At the DFT (LDA) level, NiAs-type chromium monoantimonide shows a net magnetic moment μ of 1.43 Bohr magnetons per atom.